Computed values

slab model of the orthorhombic Pbcn Hf0.5Zr0.5O2 (101) surface (free-standing, 8 cation layers), Miller indices referred to a 4.9 × 5.7 × 5.2 Å cell, alternating Hf and Zr planes, 3 H2O adsorbed per 41 Å² cell on each surface
functional: LDA on r²SCAN+rVV10 geometries
remark: not checked against measurements; sensitive to the arrangement of H
magnitude of the vacuum-level step across the film: 0.01 eV